Simulation summary

Ca4Pt8Al5GaSi2 in Cmm2 (far pair) was studied in rev-vdW-DF2, where its density of states within about 0.4 eV of the Fermi level equals 0.476 states/eV per atom.

Within r²SCAN-L, PtAu3In2 intermetallic in #12 is found to have a density of states within about 0.4 eV of the Fermi level of 0.331 states/eV per atom.

Within mBEEF, La2Pt3NiIn2 in P3m1 is found to have a density of states within about 0.4 eV of the Fermi level of 0.520 states/eV per atom.

A neutral Co vacancy in ZrCoC in P-62m (27-atom cell) was studied in HSEsol, where its density of states within about 0.4 eV of the Fermi level equals 0.172 states/eV per atom, its spin polarisation near the Fermi level equals 20.24 %, its net spin moment of the cell equals 10.01 μB and its largest spin moment on one atom equals 1.586 μB.

Ti2Pt2Se7Te in #6 was studied in DFT (PBEsol), where its density of states within about 0.4 eV of the Fermi level equals 0.391 states/eV per atom.

Within HSE06 hybrid DFT, W substituting for Ti (site 2 of 3) in ZrTiN2 in C2 (1 in 8) is found to have a density of states within about 0.4 eV of the Fermi level of 0.305 states/eV per atom.

A neutral Ir-site vacancy (V_Ir) in Sc2IrCu intermetallic in #123 (32-atom cell) was studied in r²SCAN+rVV10, where its density of states within about 0.4 eV of the Fermi level equals 0.593 states/eV per atom.

Ba3Sr2CaPd3Ag3 in #5 was studied in r²SCAN+D3(BJ), where its density of states within about 0.4 eV of the Fermi level equals 0.481 states/eV per atom and its energy of mixing from BaSrPdAg and BaCaPdAg in the Amm2 structure equals 1.154 meV/atom.

Y5Ge3C in #193 was studied in HISS, where its density of states within about 0.4 eV of the Fermi level equals 0.384 states/eV per atom.

A neutral Ti-site vacancy (V_Ti) in TiMoAl6 intermetallic in #123 (32-atom cell) was studied in HSE06 hybrid DFT, where its density of states within about 0.4 eV of the Fermi level equals 0.247 states/eV per atom.

Within HISS, Sc5CSe4 in #87 is found to have a density of states within about 0.4 eV of the Fermi level of 0.376 states/eV per atom.

Within r2SCAN meta-GGA, a neutral Zn-site vacancy (V_Zn) in Zr3Pd2Zn intermetallic in #99 (24-atom cell) is found to have a density of states within about 0.4 eV of the Fermi level of 0.802 states/eV per atom.

Within DFT (PBEsol), Mg2PdIn intermetallic in #123 is found to have a density of states within about 0.4 eV of the Fermi level of 0.336 states/eV per atom.

A neutral H interstitial (H_i) in vanadium ruthenium cobalt silicide VRuCoSi3 in #160 (24-atom cell) was studied in OFR2, where its density of states within about 0.4 eV of the Fermi level equals 0.521 states/eV per atom.

Within r²SCAN+SOC, a neutral Ga self-interstitial (Ga_i) in strontium silver gallium germanide Sr2AgGa3Ge4 in #115 (30-atom cell) is found to have a density of states within about 0.4 eV of the Fermi level of 0.266 states/eV per atom.

AuCu2Sn3 intermetallic in #164 was studied in r2SCAN meta-GGA, where its density of states within about 0.4 eV of the Fermi level equals 0.307 states/eV per atom.